Calculated properties

Compound & Space group & System & Functional & Remark & Result & observed \\
\hline
alpha-quartz SiO2 & P3221 & (0001) surface, 9.1 Å film & WC & doubtful: it includes the strain energy of another functional's geometry & surface energy per unit area 2.33 J/m^2 & SiO2 (quartz, P3121): mean surface energy = 0.78 J/m² (powder) \\
hafnium(IV) silicate (HfSiO4) & Ima2, No. 46 & - & DFT-PBE & - & formation energy per atom -3.02 eV atom⁻¹ & HfSiO4 (hafnon (zircon structure), I41/amd): formation enthalpy = -2050.6 kJ/mol (298 K, drop solution calorimetry) \\
GaIn2PAs2(100) slab & I-4m2, No. 119 & 4.2 Å thick & DFT-PBE & - & conduction band minimum below the vacuum level 3.82 eV & - \\
zinc diphosphide (ZnP2) & - & (001)-oriented film, with a thickness of about 14 Å & revTPSS & - & valence band maximum below the vacuum level 5.03 eV & - \\
TiMoS4 & Cm, No. 8 & 2D sheet, 2-layer stack & DFT (LDA) & - & energy of cleavage 0.43 J/m^2 & - \\
ordered Zr0.5Ti0.5H2 & C2/m, No. 12 & neutral titanium-site vacancy, 24-atom host supercell, chemical potentials taken from the elemental phases & WC & doubtful: it includes the strain energy of another functional's geometry & formation energy E_f 2.86 eV & - \\
HfWO4 & P2_1, No. 4 & - & DFT-PBEsol & - & formation energy per atom -2.65 eV atom⁻¹ & - \\
tungsten dinitride (WN2) & P-6m2, No. 187 & (11-20)-oriented surface, 5.8 Å thick & DFT-PBEsol & - & work function Φ 3.86 eV & - \\